Calculated properties

Task: estimate the HSE06 hybrid DFT result for Li migration by the interstitial mechanism in 4H-SiC (space group P63mc) (path: the lowest for long-range travel within one plane, charge +1) (remark: a rival form or path lies close; not checked against measurements).
Answer: lowest principal value of the elastic dipole difference, saddle point minus orientation-averaged ground state (positive = expansive) -3.1 eV, middle principal value of the elastic dipole difference between the transition state and the orientational average of the ground state, positive for expansion 4.5 eV and maximum eigenvalue of the elastic dipole difference P_saddle − ⟨Pgs⟩, with ⟨ ⟩ the average over orientations (positive = expansive) 5.3 eV